bare TiN(100) versus amorphous Si3N4 with 4.3 NH2 and 4.3 NH per nm², initial uptake of RuO4 after the inhibitor butylamine (100 Pa; a full layer wherever it stays), precursor at 10 Pa / transition-state theory on rev-vdW-DF2//r2SCAN+rVV10 (no better than guessing on published processes) (remark: this method missed its lab check on sticking probabilities; first steps on ideal surfaces, not a film's selectivity; one patch of a glass that a learned potential made; the limits are for a further step that takes 1 s or no time; the slab has a lower form; this approach missed its lab check on selectivity; uptake on Si3N4 may be too low; uptake on TiN(100) is rough) / lower bound of log10 of the TiN(100)-to-Si3N4 uptake-rate ratio at 350 °C 7.8 / upper bound of the log10 uptake-rate ratio of TiN(100) to Si3N4 at 350 °C 10.1